Calculated properties

According to PBEsol on HSE06 geometries, the Mg-Zn pair (Mg<sub>Ga</sub>–Zn<sub>Ga</sub>) in wurtzite gallium mononitride in No. 186 (charge -1, spin 1/2, about C1 symmetry, nucleus: Ga with 4 N at 1.94 to 1.96 Å, 4.86 Å from the atom with the most spin) (remark: the isotropic part lacks core polarization) has a ⁶⁹Ga isotropic hyperfine coupling of -14.5 MHz and a dipolar hyperfine coupling T(⁶⁹Ga) (A∥ = A<sub>iso</sub> + 2T) of 3.46 MHz.